{"compound": "BiSbTe3", "space_group": "P2/m", "system": "Ta_Sb, ordered alloy", "method": "r²SCAN+rVV10", "net atomic charge of Ta from Bader analysis, defect charge state +2 [e]": 1.53, "net atomic charge of Ta from Bader analysis, defect charge state +1 [e]": 1.42, "net atomic charge of Ta from Bader analysis, defect charge state 0 [e]": 1.30}